First-principles data

Mg<sub>4</sub>Pd<sub>2</sub>PtAu in R-3m, no. 166
functional: r2SCAN meta-GGA
elastic constant (C11): 175 GPa
elastic constant (C12): 83.8 GPa
elastic constant (C13): 64.2 GPa
elastic constant (C33): 194 GPa
elastic constant (C44): 25.3 GPa
elastic constant (C14): -28.0 GPa

Ba<sub>4</sub>SeS<sub>3</sub> in P2/m, no. 10
functional: r²SCAN+rVV10
elastic constant (C11): 64.7 GPa
elastic constant (C12): 32.8 GPa
elastic constant (C13): 24.1 GPa
elastic constant (C22): 65.0 GPa
elastic constant (C23): 24.1 GPa
elastic constant (C33): 101 GPa

beta-FeSi<sub>2</sub>
functional: r2SCAN meta-GGA
elastic constant (C44): 153 GPa
elastic constant (C55): 139 GPa
elastic constant (C66): 144 GPa

CsK<sub>2</sub>AuO<sub>2</sub> in Pnma, no. 62
functional: r2SCAN meta-GGA
elastic constant (C44): 7.0 GPa
elastic constant (C55): 12.4 GPa
elastic constant (C66): 11.2 GPa

Zr<sub>12</sub>CuIn<sub>3</sub> in P4/mmm, no. 123
functional: r2SCAN meta-GGA
elastic constant (C11): 141 GPa
elastic constant (C12): 79.8 GPa
elastic constant (C13): 78.4 GPa
elastic constant (C33): 141 GPa
elastic constant (C44): 57.1 GPa
elastic constant (C66): 61.3 GPa

Hf<sub>4</sub>N in Pm-3m, no. 221
functional: r2SCAN meta-GGA
elastic constant (C11): 241 GPa
elastic constant (C12): 109 GPa
elastic constant (C44): 102 GPa

Li<sub>2</sub>O<sub>2</sub> in Pnma, no. 62
functional: r2SCAN meta-GGA
elastic constant (C11): 179 GPa
elastic constant (C12): 3.3 GPa
elastic constant (C13): 50.2 GPa
elastic constant (C22): 253 GPa
elastic constant (C23): 8.1 GPa
elastic constant (C33): 183 GPa

Pd<sub>2</sub>Pt<sub>5</sub>Zn in I4/mmm, no. 139
functional: r2SCAN meta-GGA
elastic constant (C11): 297 GPa
elastic constant (C12): 212 GPa
elastic constant (C13): 190 GPa
elastic constant (C33): 302 GPa
elastic constant (C44): 86.7 GPa
elastic constant (C66): 107 GPa

K3CaHAs2O8 in C2/m
functional: r2SCAN meta-GGA
elastic constant (C46): -5.4 GPa

ZrRh<sub>6</sub>Zn<sub>5</sub> in Cmmm, no. 65
functional: r2SCAN meta-GGA
elastic constant (C11): 307 GPa
elastic constant (C12): 111 GPa
elastic constant (C13): 156 GPa
elastic constant (C22): 313 GPa
elastic constant (C23): 155 GPa
elastic constant (C33): 269 GPa

PbTi(PO<sub>4</sub>)<sub>2</sub> in C2/c, no. 15
functional: r2SCAN meta-GGA
elastic constant (C44): 63.7 GPa
elastic constant (C55): 34.1 GPa
elastic constant (C66): 44.0 GPa
elastic constant (C15): 6.6 GPa
elastic constant (C25): 3.7 GPa
elastic constant (C35): -2.1 GPa

Ba<sub>2</sub>SrSb<sub>2</sub> in P2<sub>1</sub>/c, no. 14
functional: r²SCAN+rVV10
elastic constant (C11): 40.8 GPa
elastic constant (C12): 19.4 GPa
elastic constant (C13): 11.6 GPa
elastic constant (C22): 49.1 GPa
elastic constant (C23): 24.6 GPa
elastic constant (C33): 42.8 GPa

Eu<sub>2</sub>(CO<sub>3</sub>)<sub>3</sub> in C2, no. 5
functional: r2SCAN meta-GGA
elastic constant (C44): 14.4 GPa
elastic constant (C55): 48.6 GPa
elastic constant (C66): 17.1 GPa
elastic constant (C15): 6.7 GPa
elastic constant (C25): 0.8 GPa
elastic constant (C35): -1.0 GPa

SrAsS<sub>3</sub> in P2<sub>1</sub>/c, no. 14
functional: r²SCAN+rVV10
elastic constant (C11): 45.9 GPa
elastic constant (C12): 24.3 GPa
elastic constant (C13): 24.0 GPa
elastic constant (C22): 50.3 GPa
elastic constant (C23): 27.1 GPa
elastic constant (C33): 52.3 GPa

CoMn<sub>5</sub>O<sub>12</sub> in C2/m, no. 12
functional: r²SCAN+U+rVV10
elastic constant (C11): 372 GPa
elastic constant (C12): 74.1 GPa
elastic constant (C13): 20.6 GPa
elastic constant (C22): 372 GPa
elastic constant (C23): 20.7 GPa
elastic constant (C33): 47.2 GPa

Y3HfP4 in Cmmm
functional: r2SCAN meta-GGA
elastic constant (C44): 57.7 GPa
elastic constant (C55): 106 GPa
elastic constant (C66): 58.5 GPa

Sc5Rh4Si10 in P4/mbm
functional: r2SCAN meta-GGA
elastic constant (C11): 263 GPa
elastic constant (C12): 85.6 GPa
elastic constant (C13): 83.8 GPa
elastic constant (C33): 224 GPa
elastic constant (C44): 44.4 GPa
elastic constant (C66): 77.2 GPa

Sr<sub>2</sub>CaSnS<sub>4</sub> in P2/m, no. 10
functional: r²SCAN+rVV10
elastic constant (C11): 99.8 GPa
elastic constant (C12): 30.4 GPa
elastic constant (C13): 42.3 GPa
elastic constant (C22): 101 GPa
elastic constant (C23): 41.2 GPa
elastic constant (C33): 93.4 GPa

C<sub>14</sub>H<sub>13</sub>AgF<sub>6</sub>N<sub>5</sub>P in P-1, no. 2
functional: r²SCAN+rVV10
elastic constant (C44): 5.5 GPa
elastic constant (C55): 13.1 GPa
elastic constant (C66): 2.9 GPa
elastic constant (C14): 2.6 GPa
elastic constant (C15): 3.8 GPa
elastic constant (C16): 0.5 GPa

AgAlGeS<sub>4</sub> in I-4, no. 82
functional: r2SCAN meta-GGA
elastic constant (C11): 59.3 GPa
elastic constant (C12): 21.8 GPa
elastic constant (C13): 37.1 GPa
elastic constant (C33): 57.2 GPa
elastic constant (C44): 26.6 GPa
elastic constant (C66): 22.1 GPa

Ca3RuO6 in P21/c
functional: r2SCAN meta-GGA
elastic constant (C44): 67.1 GPa
elastic constant (C55): 46.6 GPa
elastic constant (C66): 56.5 GPa
elastic constant (C15): -0.8 GPa
elastic constant (C25): 13.9 GPa
elastic constant (C35): -18.3 GPa

Ca<sub>2</sub>Ag<sub>3</sub>Al<sub>4</sub>Sn in P-4m2, no. 115
functional: r2SCAN meta-GGA
elastic constant (C11): 103 GPa
elastic constant (C12): 37.1 GPa
elastic constant (C13): 55.9 GPa
elastic constant (C33): 99.2 GPa
elastic constant (C44): 28.1 GPa
elastic constant (C66): 30.2 GPa

La<sub>3</sub>Al<sub>2</sub>I<sub>2</sub> in C2/m, no. 12
functional: r²SCAN+rVV10
elastic constant (C46): 3.2 GPa

C<sub>4</sub>H<sub>4</sub>MnN<sub>8</sub>O<sub>2</sub> in P2<sub>1</sub>/c, no. 14
functional: r²SCAN+rVV10
elastic constant (C46): -4.8 GPa